DFT results

Q: What does derived from Eliashberg theory (on r²SCAN's linear response, with PBEsol's spin-orbit correction) give for Sc3AsTe2 [R-3m] (spin-orbit: if heavy)?
A: The thermodynamic critical field μ₀H_c(T = 0 K) is 0 mT.

Task: estimate the derived from Eliashberg theory (on r²SCAN's linear response, with PBEsol's spin-orbit correction) result for Th2HfB6C3 [P6/mmm].
Answer: thermodynamic critical field μ₀H_c(T = 0 K) 4 mT

Task: estimate the derived from Eliashberg theory (on r²SCAN's linear response, with PBEsol's spin-orbit correction) result for Hf2Nb2C3 [C2/m].
Answer: thermodynamic critical field μ₀H_c(T = 0 K) 0 mT

Q: What does derived from Eliashberg theory (on r²SCAN's linear response, with PBEsol's spin-orbit correction) give for CdI2-type RhTe2?
A: The thermodynamic critical field μ₀H_c(T = 0 K) is 29 mT.

Q: What does derived from Eliashberg theory (on r²SCAN's linear response, with PBEsol's spin-orbit correction) give for hexagonal TaSi2?
A: The thermodynamic critical field μ₀H_c(T = 0 K) is 4 mT.

Q: What does derived from Eliashberg theory (on r²SCAN's linear response, with PBEsol's spin-orbit correction) give for CaY2Te3 [P-3m1]?
A: The thermodynamic critical field μ₀H_c(T = 0 K) is 6 mT.

Task: estimate the derived from Eliashberg theory (on r²SCAN's linear response, with PBEsol's spin-orbit correction) result for In3SbTe2 [Immm].
Answer: thermodynamic critical field μ₀H_c(T = 0 K) 2 mT

Task: estimate the derived from Eliashberg theory (on r²SCAN's linear response, with PBEsol's spin-orbit correction) result for Sc5As4Te [Immm].
Answer: thermodynamic critical field μ₀H_c(T = 0 K) 0 mT